{"formula": "ordered InP₀.₂₅As₀.₅Sb₀.₂₅", "sg": "I4̄", "xc": "r2SCAN", "formation energy per atom [eV/atom]": -0.33}
{"formula": "Al₂Ir₂Fe₂MnTi", "sg": "Fmm2", "xc": "PET-OMat-S (machine-learned potential)", "formation energy per atom [eV/atom]": -0.57}